First-principles data

The reaction O-[C3H9Si]* + HfCp2Cl2 → O-Hf(C5H5)2Cl* + [C3H9Si]Cl (HfCp2Cl2 = dichlorobis(cyclopentadienyl)hafnium) at a full inhibitor layer of (dimethylamino)trimethylsilane (bound by SiMe3(NMe2) + H* → SiC3H9* + C2H7N; 2.8 per nm²) on amorphous SiO$_2$ with 4.1×10¹⁴ OH/cm² (in-plane cell area 1.45 nm², pressure of the gas 10 Pa) was studied in transition-state theory on rev-vdW-DF2//r2SCAN+rVV10 (remark: not checked against measurements; a higher saddle may lie on the way; one patch of a glass that a learned potential made; the slab has a lower form; with estimated vibrations), where its k$_B$ T² d ln k/dT for the reaction from the adsorbed state at 250 °C equals 2.76 eV, its log10 of the forward rate constant from the adsorbed state (s⁻¹) at 250 °C equals -16.0, its lg(k$_{rev}$/s⁻¹), T = 250 °C equals -4.0 and its log10 γ (γ = reaction probability per collision) at 250 °C equals -29.4.